DFT results

Formula; Symmetry; System; Theory; Work function [eV]
Ta4AuC2As; P-6m2, No. 187; (11-20)-oriented surface, film 4.8 angstroms in thickness; r²SCAN; 4.1